Computed values

| compound | space group | method | formation energy [eV per atom] |
|---|---|---|---|
| LaCuBi2 | P4/nmm | r2SCAN+rVV10 | -0.65 |
| Hg2Zn2(SO4)3 | #5 | r2SCAN+rVV10 | -1.40 |
| GaB2F7 | #1 | r2SCAN+D4 | -2.77 |
| NaMgCoH6 | #216 | r²SCAN | -0.30 |
| praseodymium hexaboride | #221 | r²SCAN | -0.56 |
| RuSi4P4 | P1 | r2SCAN+rVV10 | -0.42 |
| Li4Zn5Si3 | #187 | r2SCAN+rVV10 | -0.14 |
| Li3Al5 | #65 | r²SCAN | -0.10 |